{"compound": "VTa2NbC4", "space_group": "R3m", "system": "(11-20) surface, thickness t = 7.7 Å", "method": "HISS", "D(E) averaged from about 0.2 eV below to about 0.2 eV above E_F [states/eV per atom]": 0.222}
{"compound": "AuSb2S2", "space_group": "P21/m", "system": "sheet, 2 layers", "method": "rVV10", "remark": "doubtful: the k-mesh, or the interpolation on it, may be too coarse", "D(E) averaged from about 0.2 eV below to about 0.2 eV above E_F [states/eV per atom]": 0.243}
{"compound": "ZrAuZn2", "space_group": "Fm-3m", "system": "(110) surface, thickness t = 4.5 Å", "method": "TM", "remark": "doubtful", "D(E) averaged from about 0.2 eV below to about 0.2 eV above E_F [states/eV per atom]": 0.755}
{"compound": "YbFe4Ge2", "space_group": "P42/mnm", "system": "(100) surface, 7.1 Å film", "method": "HSE", "D(E) averaged from about 0.2 eV below to about 0.2 eV above E_F [states/eV per atom]": 0.298, "spin polarization near E_F [%]": 1.39, "largest local magnetic moment (spin contribution) [μ_B]": 2.834}
{"compound": "Ca3MnGa3Ge2", "space_group": "P-62m", "method": "GGA-PBEsol", "D(E) averaged from about 0.2 eV below to about 0.2 eV above E_F [states/eV per atom]": 0.406, "spin polarization near E_F [%]": -49.86, "arithmetic mean of the Voigt and Reuss shear moduli [GPa]": 45.93, "isotropic Young's modulus in the Voigt–Reuss–Hill (VRH) scheme [GPa]": 110.5, "stiffness matrix element C11 [GPa]": 110.6, "stiffness matrix element C12 [GPa]": 30.75}
{"compound": "AuCu3", "space_group": "I4/mmm", "system": "(100) surface, 5.6 Å film", "method": "r²SCAN", "remark": "doubtful", "D(E) averaged from about 0.2 eV below to about 0.2 eV above E_F [states/eV per atom]": 0.291}
{"compound": "La2Ni2Ga", "space_group": "Cmmm", "system": "(110) surface, 11.3 Å film", "method": "HSE", "D(E) averaged from about 0.2 eV below to about 0.2 eV above E_F [states/eV per atom]": 0.504}
{"compound": "Ba2SrAg", "space_group": "Pnma", "system": "(010) surface, 16.6 Å film", "method": "HSEsol", "D(E) averaged from about 0.2 eV below to about 0.2 eV above E_F [states/eV per atom]": 1.123}
{"compound": "Nb2Cu", "space_group": "I4/mcm", "system": "(101) surface, thickness t = 9.5 Å", "method": "v2-sregTM", "D(E) averaged from about 0.2 eV below to about 0.2 eV above E_F [states/eV per atom]": 1.150}
{"compound": "Fe2Ge", "system": "(110) slab, around 11 angstroms thick, outermost iron swapped out for cobalt", "method": "r²SCAN", "D(E) averaged from about 0.2 eV below to about 0.2 eV above E_F [states/eV per atom]": 0.596, "spin polarization near E_F [%]": -49.32, "largest local magnetic moment (spin contribution) [μ_B]": 2.678}
{"compound": "Pd4CuIn", "space_group": "C2/m", "system": "(010) surface, 7.6 Å film", "method": "LDA", "remark": "doubtful", "D(E) averaged from about 0.2 eV below to about 0.2 eV above E_F [states/eV per atom]": 0.628}
{"compound": "CaIn2Ge2", "space_group": "P-3m1", "system": "(11-20) surface, thickness t = 8.9 Å", "method": "TM", "D(E) averaged from about 0.2 eV below to about 0.2 eV above E_F [states/eV per atom]": 0.061}